Calculated properties

Formula, Symmetry, Functional, Remark, K2TeO3–Na2TeO3 mixing energy (P-3 endmembers as reference) [meV/atom]
KNaTeO3, P3, DFT (PBEsol), doubtful: the cell and its end members may not have kept one structure, 16.99